- Pt2Pd7 (P-62m, No. 189), neutral Pt-on-Pd antisite (PtPd) (11-fold site), 27-atom cell, Pd-rich: hybrid DFT (HSE06) (remark: doubtful: it includes the strain energy of another functional's geometry) E_f -0.24 eV